formula  space group  method  remark  mixing enthalpy with respect to Fm-3m K2TaNbO6 and Fm-3m Na2TaNbO6 [meV/atom]
KNaTaNbO6  F-43m, #216  GGA-PBEsol  doubtful: it includes the strain energy of another functional's geometry  1.616
K3NaTa2Nb2O12  P-4m2, #115  GGA-PBE  doubtful: the cell and its end members may not have kept one structure  -0.082